{"formula": "vanadium diphosphide (VP2)", "sg": "C2/m", "case": "r2SCAN-relaxed structure, b < c < a", "xc": "LAK + Boltzmann transport with a constant mean free path", "remark": "not checked against measurements", "transverse orbital magnetoresistance Δρ/ρ (averaged over three axes, with field times mean free path at 100 T nm) [%]": 4.2, "transverse orbital magnetoresistance Δρ/ρ (averaged over three axes, with field times mean free path at 1000 T nm) [%]": 99, "longitudinal orbital magnetoresistance Δρ/ρ (averaged over three axes, with field times mean free path at 100 T nm) [%]": 1.4, "longitudinal orbital magnetoresistance Δρ/ρ (averaged over three axes, with field times mean free path at 1000 T nm) [%]": 20}